Within GW (G0W0 from HSE06), Na3Cd4SbS8 (P-43m) (start: HSE06) is found to have a calculated bandgap of 2.25 eV.